First-principles data

r2SCAN predicts that Nb3Mo3AlSn (space group R3) has a worst-axis resistivity scaling figure of merit ρ0 × λ of 39.4 ×10⁻¹⁶ Ω m².

r2SCAN predicts that La2Ni4GeP3 (space group P-4m2) has a worst-axis resistivity scaling figure of merit ρ0 × λ of 27.5 ×10⁻¹⁶ Ω m².

r2SCAN+rVV10 gives SrAuBi3 (space group Pmn21) a worst-axis resistivity scaling figure of merit ρ0 × λ of 33.7 ×10⁻¹⁶ Ω m².

r2SCAN gives CrNi8Ir2 (space group C2/m) a worst-axis resistivity scaling figure of merit ρ0 × λ of 14.1 ×10⁻¹⁶ Ω m² and a current spin polarization of -9 %.

r2SCAN predicts that Ni3RhSi2 (space group Pmc21) has a worst-axis resistivity scaling figure of merit ρ0 × λ of 37.0 ×10⁻¹⁶ Ω m².

r2SCAN gives La5Mg2Sn (space group I4/mmm) a worst-axis resistivity scaling figure of merit ρ0 × λ of 30.8 ×10⁻¹⁶ Ω m².

r2SCAN predicts that Sr4SnBi (space group P4/mmm) has a worst-axis resistivity scaling figure of merit ρ0 × λ of 46.3 ×10⁻¹⁶ Ω m² and a current spin polarization of 68 %.

r2SCAN gives Ru2Ir (space group Cmcm) a worst-axis resistivity scaling figure of merit ρ0 × λ of 7.22 ×10⁻¹⁶ Ω m².

r2SCAN+rVV10 gives La2C (space group Cmce) a worst-axis resistivity scaling figure of merit ρ0 × λ of 34.6 ×10⁻¹⁶ Ω m².

r2SCAN predicts that Mg3Al4Ge2 (space group P-62m) has a worst-axis resistivity scaling figure of merit ρ0 × λ of 16.5 ×10⁻¹⁶ Ω m².

r2SCAN predicts that Ir2InGa2 (space group I4/mmm) has a worst-axis resistivity scaling figure of merit ρ0 × λ of 78.5 ×10⁻¹⁶ Ω m².

r2SCAN predicts that Pd4Cu3Sb2 (space group C2/m) has a worst-axis resistivity scaling figure of merit ρ0 × λ of 16.0 ×10⁻¹⁶ Ω m².

r2SCAN gives TiCrRh6 (space group P4/mmm) a worst-axis resistivity scaling figure of merit ρ0 × λ of 11.8 ×10⁻¹⁶ Ω m².

r2SCAN predicts that YZnAl (space group Ima2) has a worst-axis resistivity scaling figure of merit ρ0 × λ of 22.8 ×10⁻¹⁶ Ω m² and a current spin polarization of 22 %.

r2SCAN gives SrPdPtGe2 (space group P4/nmm) a worst-axis resistivity scaling figure of merit ρ0 × λ of 39.6 ×10⁻¹⁶ Ω m².

r2SCAN gives Sc3RuC4 (space group C2/m) a worst-axis resistivity scaling figure of merit ρ0 × λ of 59.1 ×10⁻¹⁶ Ω m².

r2SCAN predicts that La6AgZn3 (space group P21/m) has a worst-axis resistivity scaling figure of merit ρ0 × λ of 38.5 ×10⁻¹⁶ Ω m².

r2SCAN predicts that Ba2Ag3Ga4Sn (space group P-4m2) has a worst-axis resistivity scaling figure of merit ρ0 × λ of 37.6 ×10⁻¹⁶ Ω m².

r2SCAN predicts that La3ZnIn (space group Cmcm) has a worst-axis resistivity scaling figure of merit ρ0 × λ of 44.7 ×10⁻¹⁶ Ω m² and a current spin polarization of 11 %.

r2SCAN gives La4Cd2TlIn (space group R-3m) a worst-axis resistivity scaling figure of merit ρ0 × λ of 33.5 ×10⁻¹⁶ Ω m² and a current spin polarization of 16 %.

r2SCAN gives ErAu (space group Cmcm) a worst-axis resistivity scaling figure of merit ρ0 × λ of 17.2 ×10⁻¹⁶ Ω m².

r2SCAN+U predicts that NiAsO2 (space group R-3m) has a worst-axis resistivity scaling figure of merit ρ0 × λ of 21.8 ×10⁻¹⁶ Ω m² and a current spin polarization of -17 %.

r2SCAN gives LaPdAg (space group Pnma) a worst-axis resistivity scaling figure of merit ρ0 × λ of 29.0 ×10⁻¹⁶ Ω m².

r2SCAN gives Mg3Zn4Al2 (space group C2/m) a worst-axis resistivity scaling figure of merit ρ0 × λ of 11.5 ×10⁻¹⁶ Ω m².

r2SCAN predicts that YPd5Al (space group P4/mmm) has a worst-axis resistivity scaling figure of merit ρ0 × λ of 18.5 ×10⁻¹⁶ Ω m².

r2SCAN predicts that La2Mg12Ga7 (space group P-3) has a worst-axis resistivity scaling figure of merit ρ0 × λ of 34.8 ×10⁻¹⁶ Ω m².

r2SCAN predicts that TiCuZnIn (space group Pmmm) has a worst-axis resistivity scaling figure of merit ρ0 × λ of 27.1 ×10⁻¹⁶ Ω m².

r2SCAN gives WRh5Zn4 (space group P4/mmm) a worst-axis resistivity scaling figure of merit ρ0 × λ of 14.8 ×10⁻¹⁶ Ω m².

r2SCAN predicts that Sc5SbSe4 (space group Immm) has a worst-axis resistivity scaling figure of merit ρ0 × λ of 17.4 ×10⁻¹⁶ Ω m².

r2SCAN gives SrY2Ge2 (space group P4/mbm) a worst-axis resistivity scaling figure of merit ρ0 × λ of 50.9 ×10⁻¹⁶ Ω m².

r2SCAN predicts that Y2Co3Al9 (space group C2/c) has a worst-axis resistivity scaling figure of merit ρ0 × λ of 37.9 ×10⁻¹⁶ Ω m².

r2SCAN+rVV10 predicts that Ba4AgZn (space group P4/mmm) has a worst-axis resistivity scaling figure of merit ρ0 × λ of 47.8 ×10⁻¹⁶ Ω m² and a current spin polarization of 2 %.